A surface Co atom (bonded to 9 Co, and to Cl and Hf of the adsorbate; 0.1 Å above the adsorbate-free surface's top heavy atom; one of 2 alike) beside intact adsorbed HfCl4 on bare Co(0001) (coverage 1.19 per nm²) was studied in PBEsol ΔSCF on r2SCAN+rVV10 geometries (remark: its lab check passed, but had no case like this; about the mean of a spin-split line), where its ΔBE(Co 2p3/2) vs. the substrate peak equals -0.18 eV. Within PBEsol ΔSCF on r2SCAN+rVV10 geometries, a surface Co atom (bonded to 6 Si, and to S of the adsorbate; level with the adsorbate-free surface's top heavy atom) beside reacted SF6 (split into F3S (on Co) and 3 × F (on Si)) on CoSi2(111) without adsorbates, its outer trilayer consisting of one Co plane between two Si planes (adsorbed at a surface density of 0.91 × 10¹⁴ per cm²) (remark: its lab check passed, but had no case like this; other products may be lower) is found to have a ΔBE(Co 2p3/2) vs. the substrate peak of 0.78 eV.